Computed values

Formula; Space group; Functional; Remark; Mixing energy relative to PtGe and PdGe in the Pnma structure [meV per atom]
PdPtGe2; Pmn21; r2SCAN+rVV10; doubtful: it includes the strain energy of another functional's geometry; -14.53